First-principles data

crystal & symmetry & case & theory & cell spin magnetic moment [Bohr magnetons] & largest atomic spin magnetic moment [Bohr magnetons] \\
\hline
α-PbO2-type GeO2 & Pbcn & Li substituting for Ge, 1 in 8 & DFT (PBEsol) & 3 & 0.318 \\